NH3* → NH2* + H* on Ru(10-15) with 2.4 Me-amd per nm², 1.69 nm² cell, Me-amd: N,N'-dimethylacetamidinate / r²SCAN+rVV10//rev-vdW-DF2 (remark: the same calculation in rev-vdW-DF2 missed its lab check on clean surfaces' barriers; the clean surface's cell may differ in width) / coverage-induced shift of the transition-state energy from its clean-surface value, both relative to the gas phase 0.75 eV